First-principles data

Calculations on the (100) surface of Nb2IrSi2 (P4/mbm) (6.1 Å film) with r2SCAN meta-GGA yield a calculated band gap of 0.00 eV.
Calculations on the (0001) surface of Fe6Ga (R-3m) (17.1 Å film) with r²SCAN+rVV10 yield a calculated band gap of 0.00 eV.
Calculations on a (110) film of MnFe2Ge (thickness: approx. 8 Å) with HSE06 hybrid DFT yield a calculated band gap of 0.00 eV.
With DFT (PBEsol), we obtain for Cs2PbBr4 (C2/m) a calculated band gap of 2.74 eV.
With HSE06 hybrid DFT, we obtain for HfGe2 (110) (Cmcm) (t_film = 7.3 Å) a calculated band gap of 0.00 eV. Measurements on bulk HfGe2 (Cmcm) find a band gap of 0 eV (a metal, no gap).
With DFT (PBEsol), we obtain for Pt4Ni5 (C2/m) a calculated band gap of 0.00 eV.
With HSE06 hybrid DFT, we obtain for the (001) surface of Sc3MnC3 (Cmcm) (7.0 Å film) a calculated band gap of 0.00 eV.
Calculations on B19 VPt (001) (t_film = 4.7 Å) with HSE06 hybrid DFT yield a calculated band gap of 0.00 eV.
With HSE06 hybrid DFT, we obtain for a (11-20) film of BaSr2Cu (thickness ≈ 9 Å, indices referred to the ordered cell, Ca substituted for the outermost Ba) a calculated band gap of 0.00 eV.
With HSE06 hybrid DFT, we obtain for the (110) surface of Ca2BiF (P21/c) (10.6 Å film) a calculated band gap of 1.25 eV.
Calculations on YNiAu (001) (P21/c) (t_film = 3.4 Å) with HSE06 hybrid DFT yield a calculated band gap of 0.00 eV.
Calculations on Zr4Al (001) (I4/m) (t_film = 6.4 Å) with HSE06 hybrid DFT yield a calculated band gap of 0.00 eV.